Simulation summary

## RbPmF4 (Pnma, orthorhombic)
r2SCAN shifted to the HSE06 gap results
RI (long-wavelength limit): 1.53
electronic part of the relative permittivity (ε_el): 2.34
RI at 589 nm: 1.54
Δn(λ → ∞): 0.009
birefringence Δn at 589 nm: 0.009
Abbe number: 95

## Ra2CdNpO6 (Fm-3m, cubic)
r2SCAN shifted to the HSE06 gap results
RI (long-wavelength limit): 2.09
electronic part of the relative permittivity (ε_el): 4.37
RI at 589 nm: 2.15
Abbe number: 26
E_onset (direct absorption, α = 1/μm): 4.14 eV
calculated onset–gap separation (E_onset − E_gap): 0.45 eV

## Han purple (BaCuSi2O6) (I41/acd, tetragonal)
r2SCAN shifted to the HSE06 gap results
RI (long-wavelength limit): 1.66
electronic part of the relative permittivity (ε_el): 2.77
RI at 589 nm: 1.68
Δn(λ → ∞): 0.037
birefringence Δn at 589 nm: 0.045
Abbe number: 48

## Nb2S2IBr (Imm2)
r2SCAN+rVV10 shifted to the HSE06 gap results
RI (long-wavelength limit): 3.03
electronic part of the relative permittivity (ε_el): 9.19
RI at 589 nm: 3.44
Δn(λ → ∞): 0.232
birefringence Δn at 589 nm: 1.687
E_onset (direct absorption, α = 1/μm): 0.92 eV

## FeAs4 (C2/m, monoclinic)
r2SCAN shifted to the HSE06 gap results
RI (long-wavelength limit): 4.25
electronic part of the relative permittivity (ε_el): 18.0
RI at 589 nm: 4.85
Δn(λ → ∞): 0.177
birefringence Δn at 589 nm: 0.476
E_onset (direct absorption, α = 1/μm): 1.14 eV

## MnZr2TaO8 (C2/m, monoclinic)
r2SCAN+U shifted to the HSE06 gap results
RI (long-wavelength limit): 2.14
electronic part of the relative permittivity (ε_el): 4.60
RI at 589 nm: 2.21
Δn(λ → ∞): 0.206
birefringence Δn at 589 nm: 0.243
Abbe number: 20

## TiIrZnAl (F-43m, cubic)
r2SCAN shifted to the HSE06 gap results
RI (long-wavelength limit): 4.71
electronic part of the relative permittivity (ε_el): 22.2
RI at 589 nm: 6.27
E_onset (direct absorption, α = 1/μm): 1.44 eV
calculated onset–gap separation (E_onset − E_gap): 0.72 eV
E_onset (direct absorption, α = 10/μm): 1.56 eV

## RbHgSe (Pmm2)
r2SCAN+rVV10 shifted to the HSE06 gap results
RI (long-wavelength limit): 2.07
electronic part of the relative permittivity (ε_el): 4.30
RI at 589 nm: 2.25
Δn(λ → ∞): 0.689
birefringence Δn at 589 nm: 0.940
E_onset (direct absorption, α = 1/μm): 2.77 eV

## RaHf(PO4)2 (C2/m, monoclinic)
r2SCAN shifted to the HSE06 gap results
RI (long-wavelength limit): 1.66
electronic part of the relative permittivity (ε_el): 2.76
RI at 589 nm: 1.68
Δn(λ → ∞): 0.032
birefringence Δn at 589 nm: 0.034
Abbe number: 63

## K4Mg3H10 (I4/mmm, tetragonal)
r2SCAN shifted to the HSE06 gap results
RI (long-wavelength limit): 1.74
electronic part of the relative permittivity (ε_el): 3.03
RI at 589 nm: 1.78
Δn(λ → ∞): 0.001
birefringence Δn at 589 nm: 0.001
Abbe number: 24

## CsK2PuF6 (R3, rhombohedral)
r2SCAN shifted to the HSE06 gap results
RI (long-wavelength limit): 1.43
electronic part of the relative permittivity (ε_el): 2.05
RI at 589 nm: 1.44
Δn(λ → ∞): 0.008
birefringence Δn at 589 nm: 0.008
Abbe number: 71

## Rb2CdGeBr6 (R-3, rhombohedral)
r2SCAN+rVV10 shifted to the HSE06 gap results
RI (long-wavelength limit): 2.09
electronic part of the relative permittivity (ε_el): 4.36
RI at 589 nm: 2.25
Δn(λ → ∞): 0.020
birefringence Δn at 589 nm: 0.019
E_onset (direct absorption, α = 1/μm): 2.96 eV

## Sr2LaBiO6 (C2/m, monoclinic)
r2SCAN shifted to the HSE06 gap results
RI (long-wavelength limit): 1.99
electronic part of the relative permittivity (ε_el): 3.94
RI at 589 nm: 2.04
Δn(λ → ∞): 0.028
birefringence Δn at 589 nm: 0.030
Abbe number: 24

## SrLa2H8 (Immm, orthorhombic)
r2SCAN shifted to the HSE06 gap results
RI (long-wavelength limit): 2.38
electronic part of the relative permittivity (ε_el): 5.67
RI at 589 nm: 2.59
Δn(λ → ∞): 0.091
birefringence Δn at 589 nm: 0.138
E_onset (direct absorption, α = 1/μm): 2.93 eV

## CuTi(PO4)2 (P21/m, monoclinic)
r2SCAN shifted to the HSE06 gap results
RI (long-wavelength limit): 1.81
electronic part of the relative permittivity (ε_el): 3.29
RI at 589 nm: 1.85
Δn(λ → ∞): 0.057
birefringence Δn at 589 nm: 0.070
Abbe number: 30

## CoB2O4 (C2/c)
r2SCAN+U shifted to the HSE06 gap results
RI (long-wavelength limit): 1.80
electronic part of the relative permittivity (ε_el): 3.24
RI at 589 nm: 1.82
Δn(λ → ∞): 0.024
birefringence Δn at 589 nm: 0.030
Abbe number: 57

## CaCuO2 (C2/m, monoclinic)
r2SCAN shifted to the HSE06 gap results
RI (long-wavelength limit): 1.98
electronic part of the relative permittivity (ε_el): 3.91
RI at 589 nm: 2.03
Δn(λ → ∞): 0.258
birefringence Δn at 589 nm: 0.306
Abbe number: 22

## SiO2 (Cmcm, orthorhombic)
r2SCAN shifted to the HSE06 gap results
RI (long-wavelength limit): 1.37
electronic part of the relative permittivity (ε_el): 1.89
RI at 589 nm: 1.38
Δn(λ → ∞): 0.001
birefringence Δn at 589 nm: 0.001
Abbe number: 87
experiment: SiO2 (phase not stated): electronic permittivity 2.3 (square of refractive index); SiO2 (quartz (amethyst), P3121): size of the birefringence 0.009 (single crystal); SiO2 (quartz, P3121): refractive index 1.553 (at 589.3 nm, 293 K)

## Co2MnTi3(PO4)6 (P1)
r2SCAN+U shifted to the HSE06 gap results
RI (long-wavelength limit): 1.84
electronic part of the relative permittivity (ε_el): 3.39
RI at 589 nm: 1.92
Δn(λ → ∞): 0.018
birefringence Δn at 589 nm: 0.014
E_onset (direct absorption, α = 1/μm): 2.31 eV

## La2SeF4 (P42/mnm)
r2SCAN shifted to the HSE06 gap results
RI (long-wavelength limit): 1.98
electronic part of the relative permittivity (ε_el): 3.93
RI at 589 nm: 2.03
Δn(λ → ∞): 0.029
birefringence Δn at 589 nm: 0.032
Abbe number: 28

## ZrSnTe3 (Pnma, orthorhombic)
r2SCAN+rVV10 shifted to the HSE06 gap results
RI (long-wavelength limit): 3.78
electronic part of the relative permittivity (ε_el): 14.3
RI at 589 nm: 3.89
Δn(λ → ∞): 0.434
birefringence Δn at 589 nm: 1.076
E_onset (direct absorption, α = 1/μm): 0.67 eV

## C17H13NO5 (P-1, triclinic)
r2SCAN+rVV10 shifted to the HSE06 gap results
RI (long-wavelength limit): 1.97
electronic part of the relative permittivity (ε_el): 3.88
RI at 589 nm: 2.18
Δn(λ → ∞): 0.863
birefringence Δn at 589 nm: 1.274
E_onset (direct absorption, α = 1/μm): 2.81 eV

## K4Mo5O15(SeO3)2·2H2O (C2, monoclinic)
r2SCAN shifted to the HSE06 gap results
RI (long-wavelength limit): 1.91
electronic part of the relative permittivity (ε_el): 3.65
RI at 589 nm: 1.96
Δn(λ → ∞): 0.070
birefringence Δn at 589 nm: 0.073
Abbe number: 24

## C8H10CdK2N2 (C2/c, monoclinic)
r2SCAN+rVV10 shifted to the HSE06 gap results
RI (long-wavelength limit): 1.62
electronic part of the relative permittivity (ε_el): 2.63
RI at 589 nm: 1.65
Δn(λ → ∞): 0.056
birefringence Δn at 589 nm: 0.061
Abbe number: 36